DFT results

Within r²SCAN, the (0 1 0) SnCd<sub>2</sub>GeN<sub>4</sub> surface (Pmn2<sub>1</sub>) is found to have a γ<sub>surf</sub> of 1.07 J m⁻².
Within GGA-PBEsol, the (1 1 0) AlZr<sub>4</sub>N<sub>2</sub> surface (Cmcm) is found to have a γ<sub>surf</sub> of 2.05 J m⁻².
the (0 0 1) RuIn<sub>31</sub>Te<sub>16</sub>Se<sub>32</sub> surface (Cm) was studied in r²SCAN+rVV10 (remark: may be polar), where its γ<sub>surf</sub> equals 0.49 J m⁻².
The (100) surface of L10 PtZn (P4/mmm) was studied in r²SCAN+rVV10, where its γ<sub>surf</sub> equals 2.18 J m⁻².
The (111) surface of TiNbTc2 (Fm-3m) was studied in r²SCAN, where its γ<sub>surf</sub> equals 3.15 J m⁻².
The (010) surface of W11Al4 (P-1) was studied in r²SCAN, where its γ<sub>surf</sub> equals 2.97 J m⁻².
the (1 0 1) Ruddlesden–Popper Al<sub>2</sub>Nd<sub>2</sub>SrO<sub>7</sub> surface was studied in r²SCAN, where its γ<sub>surf</sub> equals 1.52 J m⁻².
the (1 1 -1) GaY<sub>6</sub>Te<sub>2</sub>S<sub>3</sub> surface (C2/m) was studied in r²SCAN+rVV10, where its γ<sub>surf</sub> equals 1.01 J m⁻².
Within r²SCAN, the (1 1 0) Pd<sub>3</sub>Ba<sub>5</sub> surface (C2/m) is found to have a γ<sub>surf</sub> of 0.41 J m⁻².
Within r²SCAN+rVV10, the (2 1 0) Pd<sub>4</sub>Se surface (P-42<sub>1</sub>c) is found to have a γ<sub>surf</sub> of 1.48 J m⁻².
the (0 0 1) FeNdO<sub>3</sub> surface (Pnma) was studied in r²SCAN, where its γ<sub>surf</sub> equals 1.35 J m⁻².
the (0 1 1) Sn<sub>2</sub>Pd<sub>2</sub>Sc<sub>2</sub>Er<sub>5</sub> surface (Imm2) was studied in r²SCAN, where its γ<sub>surf</sub> equals 0.94 J m⁻².